DFT results

vdW-DF run on epsilon-Ti2N (P42/mnm), neutral H interstitial, 24-atom cell, Ti-rich (remark: doubtful: it includes the strain energy of another functional's geometry) finished: E_f = -0.4 eV
optB88-vdW run on SnSb2Te4, neutral Sn vacancy (VSn) in a sheet, 28-atom supercell, referenced to the pure elements (remark: doubtful: it includes the strain energy of another functional's geometry) finished: E_f = 1.4 eV